{"compound": "K6Au4BrCl", "space_group": "I4/mmm", "method": "GGA-PBEsol", "formation energy per atom [eV per atom]": -0.7}
{"compound": "Ti-Rh-Pt compound TiRhPt", "space_group": "Imm2", "method": "AM05", "formation energy per atom [eV per atom]": -0.7}